{"compound": "NiAgCu5", "space_group": "R3m", "method": "r2SCAN+rVV10", "remark": "doubtful: it includes the strain energy of another functional's geometry", "energy of formation [eV per atom]": 0.11}
{"compound": "(100)-oriented tetragonal MgMnSi surface", "space_group": "P4/nmm, no. 129", "system": "thickness t = 9.5 Å", "method": "HSE06", "calculated band gap [eV]": 0.00}
{"compound": "CaPdSi", "space_group": "P21/c", "system": "Pt substituting for Pd, 1 in 8", "method": "PBEsol", "density of states within about 0.4 eV of the Fermi level [states/eV per atom]": 0.381}
{"compound": "(11-20)-oriented rhombohedral Rh4Co surface", "space_group": "R-3m, no. 166", "system": "thickness t = 7.9 Å", "method": "r2SCAN", "net moment [μB per atom]": 0.61}
{"compound": "Zr2Ge", "space_group": "P31m", "system": "neutral Ge vacancy (site 1 of 2), 27-atom cell, Ge-rich", "method": "PBEsol", "defect formation energy [eV]": 3.44}
{"compound": "tetragonal Ta2Ni3", "space_group": "P4/nmm, no. 129", "system": "tantalum-site niobium (10-fold site), site fraction 1/16", "method": "MACE-MPA-0 (machine-learned potential)", "substitution energy [eV]": 0.19}
{"compound": "rhombohedral ScZrN2", "space_group": "R-3m, no. 166", "system": "nitrogen-site arsenic, site fraction 1/14", "method": "r2SCAN", "substitution energy [eV]": 4.52}
{"compound": "orthorhombic MgW2O6", "space_group": "Pmn2_1, no. 31", "system": "magnesium-site lithium, site fraction 1/4", "method": "WC", "remark": "doubtful: it includes the strain energy of another functional's geometry", "substitution energy [eV]": -0.23}